DFT-r2SCAN predicts that TiV5 [P-1, #2] has a computed band gap of 0.00 eV.
DFT-r2SCAN gives Sc4SiAsSe2 [P2/m] a mean interband ε2 from 800 to 2500 nm of 5.1.
DFT-r2SCAN gives HfFeAl [Amm2, #38] a plasma frequency of 1.83 eV, a rms Fermi velocity of 1.89 ×10⁵ m/s, a resistivity times mean free path of 29.8 ×10⁻¹⁶ Ω m², a lowest plasma frequency of 1.18 eV, a highest plasma frequency of 2.33 eV and a resistivity times mean free path along best axis of 19.6 ×10⁻¹⁶ Ω m².
DFT-HSE06 gives MgMn2Fe2(PO4)4 [P1, #1] a computed least direct gap of 0.94 eV.
DFT-r2SCAN predicts that Sr2BiSnO6 [P2_1/c, #14] has a unscreened plasma energy of free electrons of 2.23 eV, a least unscreened plasma energy over polarisations of 2.01 eV, a lowest plasmon of 1.10 eV, an interband onset of 2.10 eV, a width of clear window above plasmon of 0.99 eV and a sunlight absorbed by an opaque piece of 80 %.
DFT-r2SCAN predicts that Cu3Zn [I4/mmm, #139] has a colour CIELAB (L*) of 90, a colour CIELAB (a*) of 3, a colour CIELAB (b*) of 23 and a colour CIELAB (C*) of 23.
DFT-HSE06 predicts that NaZnCo2F8 [Cmmm, #65] has a computed band gap of 0.57 eV.
r2SCAN+rVV10 predicts that ordered Hg0.75Cd0.25Te [P-43m, #215] has a reflectance (450 nm) of 31 %, a reflectance (550 nm) of 38 %, a reflectance (633 nm) of 41 % and a reflectance (650 nm) of 40 %.
r2SCAN+U predicts that Y2CoPdO6 [P2_1/c, #14] has an electrons per atom (filled shells, Y 4d) of 1.2, a band centre from the valence band top (filled shells, Y 4d) of -3.50 eV, an electrons per atom (filled shells, Co 3d) of 7.1, a band centre from the valence band top (filled shells, Co 3d) of -2.76 eV, an electrons per atom (filled shells, Pd 4d) of 7.9 and a band centre from the valence band top (filled shells, Pd 4d) of -3.88 eV.
DFT-r2SCAN gives SrRhP [P2_1/c, #14] a nearest neighbours (Rh–P) of 2.27 Å and a nearest neighbours (Sr–Rh) of 3.08 Å.
DFT-r2SCAN gives Ca10InNb5O24 [P1, #1] a distance to the next valence band of 0.09 eV.
DFT-r2SCAN predicts that Ca3NF3 [Pm-3m, #221] has a nearest neighbours (Ca–F) of 2.39 Å and a nearest neighbours (Ca–N) of 2.39 Å.